Computed values

With B2GP-PLYP-D3(BJ)//ωB97X-D3(BJ), we obtain for the gas-phase dissociation AlMe(NEtMe) → Al(NEtMe) + CH3 (remark: not checked against measurements) a ΔE_diss(0 K) of 1.63 eV.

Calculations on the gas-phase bond fission of CClBr3 yielding CBr3 + Cl with CCSD(T)//ωB97X-D3(BJ) (remark: not checked against measurements) yield a ΔE_diss(0 K) of 2.89 eV.